Calculated properties

formula & case & method & remark & E$_{ads}$ of the molecule (negative = bound) [eV] \\
\hline
amorphous Al$_2$O$_3$ film surface with an areal OH density of 7.2/nm² & MoCl5 adsorbed on a full inhibitor layer of CF3COOH (bound by CF3COOH + OH* → C2O2F3* + H2O; 3.6 per nm²), in-plane cell area 1.11 nm² & r2SCAN+rVV10 & not checked against measurements; includes a rearrangement of the surface; one patch of a glass that a learned potential made; the slab has a lower form & -0.87 \\
pristine Ru(0001) & (cyclopentadienyl)tris(dimethylamido)hafnium adsorbed on a full inhibitor layer of ethanethiol (bound by EtSH → C2H5S* + ½ H2; 6.3 per nm²), in-plane cell area 1.57 nm² & rev-vdW-DF2//r2SCAN+rVV10 & not checked against measurements & -0.54 \\
amorphous Si3N4 with 4.3 NH2 and 4.3 NH per nm², carrying the product of N-H* + Mo(NMe2)4 → N-Mo(NMe2)3* + HNMe2 & H2 adsorbed, in-plane cell area 1.16 nm² & r2SCAN+rVV10 & not checked against measurements; one patch of a glass that a learned potential made; the reference surface relaxed to a lower form; the slab has a lower form & -0.15 \\
amorphous SiO2 with 4.1 OH per nm², carrying the product of O-H* + RuCpEt(CO)2 → O-Ru(C5H5)(CO)2* + C2H6 & H2 adsorbed, 1.45 nm² cell & rev-vdW-DF2//r2SCAN+rVV10 & not checked against measurements; one patch of a glass that a learned potential made; the precursor's own reaction is doubtful; the slab has a lower form & -0.09 \\
pristine Mo(110) & tetrakis(dimethylamido)titanium adsorbed, in-plane cell area 1.12 nm² & r2SCAN+rVV10 & - & -3.53 \\
a-WO$_3$ with 4.1 OH/nm² (W native oxide model) & HfCl4 adsorbed on a full inhibitor layer of acetic acid (bound by AcOH + OH* → C2H3O2* + H2O; 3.4 per nm²), less one molecule per cell,, in-plane cell area 1.46 nm² & r2SCAN+rVV10 & not checked against measurements; a structure isn't fully relaxed; one patch of a glass that a learned potential made & -1.51 \\
pristine Cu(111) & H2O adsorbed on a full inhibitor layer of trichloro(propyl)silane (bound by Si(nPr)Cl3 → SiC3H7Cl2* + Cl*; 2.0 per nm²), in-plane cell area 1.48 nm² & optB88-vdW//r2SCAN+rVV10 & r2SCAN+rVV10 missed its lab check on layers' densities and losses; includes a rearrangement of the surface & -0.36 \\
amorphous HfO2 with 6.7 OH per nm² & bis(ethylcyclopentadienyl)ruthenium adsorbed on a full inhibitor layer of butanethiol (bound by BuSH + OH* → C4H9S* + H2O; 3.3 per nm²), less one molecule per cell,, 1.19 nm² cell & ωB97M-V//r2SCAN+rVV10 & not checked against measurements; one patch of a glass that a learned potential made & -1.19 \\
pristine W(110) & MoF6 adsorbed on a full inhibitor layer of trimethoxy(propyl)silane (bound by Si(nPr)(OMe)3 → SiC5H13O2* + CH2O* + ½ H2; 2.0 per nm²), less one molecule per cell,, in-plane cell area 1.48 nm² & r2SCAN+rVV10 & not checked against measurements; the reference layer relaxed to a lower form & -4.17 \\
hydroxylated m-ZrO$_2$($\bar{1}$11) with 4.5 × 10¹⁴ bridging OH/cm² & H2O adsorbed on a full inhibitor layer of acetylacetone (enol) (bound by Hacac + OH* → C5H7O2* + H2O; 3.0 per nm²), in-plane cell area 1.33 nm² & r2SCAN+rVV10 & this method missed its lab check on layers' densities and losses & -0.88 \\
amorphous Si$_2$N$_2$O slab bearing NH$_2$ (1.7 nm⁻²), OH (3.4 nm⁻²) and NH (3.4 nm⁻²) & (dimethylamino)trimethylsilane adsorbed, in-plane cell area 1.18 nm² & r2SCAN+rVV10 & not checked against measurements; one patch of a glass that a learned potential made; the slab has a lower form & -0.81 \\
amorphous TiO$_2$ film surface with an areal OH density of 4.1/nm² & MoO2Cl2 adsorbed on a full inhibitor layer of butanethiol (bound by BuSH + OH* → C4H9S* + H2O; 2.7 per nm²), in-plane cell area 1.46 nm² & HSE06-D3(BJ)//r2SCAN+rVV10 & not checked against measurements; one patch of a glass that a learned potential made & -1.48 \\